First-principles data

[r2SCAN with the gap of HSE06, with independent particles] Al2GeTe in I-42d, no. 122: maximum principal long-wavelength index of refraction = 3.13, oscillator energy in the single-oscillator model of refractive index dispersion = 4.1 eV
[r2SCAN with the gap of HSE06, with independent particles] osmium silicide Os2Si3 in Pbcn, no. 60: maximum principal long-wavelength index of refraction = 4.08, oscillator energy in the single-oscillator model of refractive index dispersion = 4.3 eV
[r2SCAN with the gap of HSE06, with independent particles] Ruddlesden–Popper Ba3Sn2O7: maximum principal long-wavelength index of refraction = 1.98, oscillator energy in the single-oscillator model of refractive index dispersion = 9.1 eV
[r2SCAN with the gap of HSE06, with independent particles] γ-Ag2WO4 in Fd-3m: maximum principal long-wavelength index of refraction = 2.03, oscillator energy in the single-oscillator model of refractive index dispersion = 8.8 eV
[r2SCAN with the gap of HSE06, with independent particles] yttrium titanium tin oxide Y4Ti3SnO14 in R-3m, no. 166: maximum principal long-wavelength index of refraction = 2.11, oscillator energy in the single-oscillator model of refractive index dispersion = 8.5 eV
[r2SCAN with the gap of HSE06, with independent particles] Ba2TiSnO6 in Fm-3m: maximum principal long-wavelength index of refraction = 2.11, oscillator energy in the single-oscillator model of refractive index dispersion = 8.4 eV
[r2SCAN with the gap of HSE06, with independent particles] pyrochlore Y2Ge2O7 in Fd-3m, no. 227: maximum principal long-wavelength index of refraction = 1.95, oscillator energy in the single-oscillator model of refractive index dispersion = 11.0 eV
[r2SCAN+rVV10 with the gap of HSE06, with independent particles] cadmium indium selenide Cd3In2Se6 in R3, no. 146: maximum principal long-wavelength index of refraction = 2.54, oscillator energy in the single-oscillator model of refractive index dispersion = 4.7 eV
[r2SCAN with the gap of HSE06, with independent particles] Ti3GeO8 in C222, gap: own: maximum principal long-wavelength index of refraction = 2.20, oscillator energy in the single-oscillator model of refractive index dispersion = 7.7 eV
[r2SCAN with the gap of HSE06, with independent particles] calcium bismuth telluride Ca3Bi2Te6 in R-3m, no. 166: maximum principal long-wavelength index of refraction = 3.32, oscillator energy in the single-oscillator model of refractive index dispersion = 3.3 eV
[r2SCAN with the gap of HSE06, with independent particles] SrSi4O9 in P321, no. 150: maximum principal long-wavelength index of refraction = 1.65, oscillator energy in the single-oscillator model of refractive index dispersion = 14.2 eV
[r2SCAN with the gap of HSE06, with independent particles] BS in R3m: maximum principal long-wavelength index of refraction = 2.53, oscillator energy in the single-oscillator model of refractive index dispersion = 8.0 eV
[r2SCAN with the gap of HSE06, with independent particles] CuMg2InSe4 in Pmn21, gap: HSE06: maximum principal long-wavelength index of refraction = 2.40, oscillator energy in the single-oscillator model of refractive index dispersion = 4.9 eV
[r2SCAN with the gap of HSE06, with independent particles] Ca4TiSn3Si4O20 in P-1, no. 2: maximum principal long-wavelength index of refraction = 1.80, oscillator energy in the single-oscillator model of refractive index dispersion = 10.8 eV
[r2SCAN+rVV10 with the gap of HSE06, with independent particles] In2Te5(I): maximum principal long-wavelength index of refraction = 3.78, oscillator energy in the single-oscillator model of refractive index dispersion = 2.9 eV
[r2SCAN with the gap of HSE06, with independent particles] rock-salt SrO in Fm-3m, no. 225: maximum principal long-wavelength index of refraction = 1.82, oscillator energy in the single-oscillator model of refractive index dispersion = 9.8 eV
[r2SCAN+rVV10 with the gap of HSE06, with independent particles] Sr5Mo2N7 in P-1: maximum principal long-wavelength index of refraction = 2.48, oscillator energy in the single-oscillator model of refractive index dispersion = 5.6 eV
[r2SCAN with the gap of HSE06, with independent particles] CdInAsS in Pmn21: maximum principal long-wavelength index of refraction = 2.91, oscillator energy in the single-oscillator model of refractive index dispersion = 2.9 eV
[r2SCAN with the gap of HSE06, with independent particles] BaSrLuBiO6 in F-43m, no. 216: maximum principal long-wavelength index of refraction = 2.02, oscillator energy in the single-oscillator model of refractive index dispersion = 8.1 eV
[r2SCAN, with independent particles] ordered SrZr0.25Ti0.75O3 in I4mm, no. 107, gap: own: maximum principal long-wavelength index of refraction = 2.26, oscillator energy in the single-oscillator model of refractive index dispersion = 6.2 eV
[r2SCAN with the gap of HSE06, with independent particles] Y3InO6 in R-3: maximum principal long-wavelength index of refraction = 1.90, oscillator energy in the single-oscillator model of refractive index dispersion = 10.3 eV
[r2SCAN with the gap of HSE06, with independent particles] tungsten oxide WO3 in Pbcm, no. 57: maximum principal long-wavelength index of refraction = 2.28, oscillator energy in the single-oscillator model of refractive index dispersion = 6.3 eV
[r2SCAN+rVV10 with the gap of HSE06, with independent particles] HgBeTe2 in I-42d: maximum principal long-wavelength index of refraction = 3.05, oscillator energy in the single-oscillator model of refractive index dispersion = 4.1 eV
[r2SCAN with the gap of HSE06, with independent particles] Ba8Zr3Sb4O24 in I4/mmm, no. 139: maximum principal long-wavelength index of refraction = 1.97, oscillator energy in the single-oscillator model of refractive index dispersion = 10.3 eV
[r2SCAN with the gap of HSE06, with independent particles] ordered BeSn0.5Ge0.5As2 in I-4, no. 82: maximum principal long-wavelength index of refraction = 3.31, oscillator energy in the single-oscillator model of refractive index dispersion = 4.1 eV
[r2SCAN with the gap of HSE06, with independent particles] KBaYB6O12 in R3, no. 146: maximum principal long-wavelength index of refraction = 1.65, oscillator energy in the single-oscillator model of refractive index dispersion = 13.0 eV
[r2SCAN with the gap of HSE06, with independent particles] lithium molybdenum nitride Li3MoN3 in Cmc2_1, no. 36: maximum principal long-wavelength index of refraction = 2.39, oscillator energy in the single-oscillator model of refractive index dispersion = 6.0 eV
[r2SCAN+rVV10 with the gap of HSE06, with independent particles] magnesium mercury telluride MgHg2Te3 in Cc, no. 9: maximum principal long-wavelength index of refraction = 2.97, oscillator energy in the single-oscillator model of refractive index dispersion = 3.1 eV
[r2SCAN with the gap of HSE06, with independent particles] ilmenite-type CdGeO3: maximum principal long-wavelength index of refraction = 1.96, oscillator energy in the single-oscillator model of refractive index dispersion = 9.4 eV
[r2SCAN with the gap of HSE06, with independent particles] Cd2Ge3O8 in P4_332, no. 212: maximum principal long-wavelength index of refraction = 1.88, oscillator energy in the single-oscillator model of refractive index dispersion = 9.4 eV
[r2SCAN with the gap of HSE06, with independent particles] ordered Ge0.25Si0.75O2 in P3_221, no. 154: maximum principal long-wavelength index of refraction = 1.54, oscillator energy in the single-oscillator model of refractive index dispersion = 14.3 eV
[r2SCAN+rVV10 with the gap of HSE06, with independent particles] Zn5Se4S in I-4: maximum principal long-wavelength index of refraction = 2.43, oscillator energy in the single-oscillator model of refractive index dispersion = 6.2 eV